First-principles data

Within r2SCAN+rVV10, the reaction Hf-O + H2 → Hf-H + H-O of one molecule with one Hf-O bond in amorphous HfO2 network (at one 2.2 Å bond picked as typical, with the attacked Hf bonded to 8 O, and the leaving O to 3 Hf at angles of 103° and 144° to the bond, with the molecule beside it, before it reacts) (remark: a learned potential made the glass) is found to have a distance from the attacked Hf to the leaving O of 2.19 Å, a distance from the attacked Hf to the molecule's attacking H of 4.06 Å, a distance from the molecule's attacking H to the transferred H of 0.75 Å and a distance from the leaving O to the transferred H of 5.03 Å.